{"compound": "low-density a-InGaZnO4 (ρ = 5.53 g/cm³)", "system": "O atom (bonded to 2 In, 1 Ga and 1 Zn; 2.79 Å from the defect) at interstitial H (charge -1; as H on metal; nearest metals Zn at 1.6 Å, Zn at 2.0 Å, Zn at 2.6 Å, Ga at 3.1 Å and Ga at 3.2 Å)", "method": "LAK on r2SCAN geometries", "remark": "such values missed their lab check; a learned potential made the glass; usually not the lowest form at this charge", "quadrupole coupling C_Q of ¹⁷O [MHz]": 1.74}